Zn4SeS3 (P-43m), Sn on S's site, an ordered alloy; DD-RSH-CAM; r$_{min}$(Sn–S), charge state q = +4: 2.65 Å; Sn displacement from the ideal lattice site, charge state +4: 1.48 Å; r$_{min}$(Sn–Zn), charge state q = +2: 2.73 Å; Sn displacement from the ideal lattice site, charge state +2: 0.23 Å; r$_{min}$(Sn–Zn), charge state q = +1: 2.64 Å; Sn displacement from the ideal lattice site, charge state +1: 0.12 Å
reaction Ni(iPr-amd)2* → Ni(iPr-amd)* + iPr-amd* on Al/Ni-terminated NiAl(110) precovered with 1.8 CH3CH(CH2)CH3 per nm², 1.64 nm² cell, iPr-amd: N,N'-diisopropylacetamidinate; r²SCAN+rVV10//rev-vdW-DF2 (remark: the same calculation in rev-vdW-DF2 missed its lab check on clean surfaces' barriers; the barrier may be far too high, as the path may not begin at the reactant's lowest pose; the surface itself rearranges; the layer rearranges into a higher form than its reference, and a lower one may exist; any barrier to entering the layer is left out); apparent activation energy relative to the gas-phase reactant: -0.27 eV
β-Si$_{3}$N$_{4}$(0001) surface with 6.0 NH$_{2}$ and 6.0 NH groups per nm², Si atom (in C6H18N3Si; bonded to 3 N, and to N of the surface) of the adsorbed product of the step N-H* + SiH(NMe2)3 → N-Si(NMe2)3* + H2, coverage 0.67 per nm²; r²SCAN ΔSCF on r²SCAN+rVV10 geometries (remark: not checked against measurements; the product may have lower forms); Si 2p3/2 core-level binding energy shift relative to Si bonded to H and 3 N in SiH(NMe2)3 vapor: -0.91 eV; initial-state part of the Si 2p3/2 shift (relative to Si bonded to H and 3 N in gaseous SiH(NMe2)3): 0.04 eV; final-state (screening) part of the Si 2p3/2 shift (relative to Si bonded to H and 3 N in gaseous SiH(NMe2)3): -0.95 eV
bare Co(0001), surface Co atom (bonded to 9 Co, and to W of the adsorbate; 0.1 Å below the adsorbate-free surface's top heavy atom) beside the adsorbed product of the step WF6 → WF5* + F*, coverage 1.19 per nm²; PBEsol ΔSCF on r²SCAN+rVV10 geometries (remark: its lab check passed, but had no case like this; the product may have lower forms; about the mean of a spin-split line); Co 2p3/2 binding energy shift relative to the substrate peak: 0.28 eV